Sr3SnS4 (I4/mmm) | r2SCAN and r2SCAN+rVV10 (remark: has imaginary modes) | electronic permittivity 7.53 | refractive index 2.74 | birefringence 0.538 | reflectance below the gap 0.217 | electronic polarisability 34.8 Å³ per formula unit | highest polar longitudinal frequency 286 cm-1
BaO3Zr (I4/mcm, No. 140) | HSE | electronic permittivity 4.24 | refractive index 2.06 | birefringence 0.001 | reflectance below the gap 0.120 | electronic polarisability 9.22 Å³ per formula unit; vs lab value: BaO3Zr (Pm-3m): electronic permittivity 4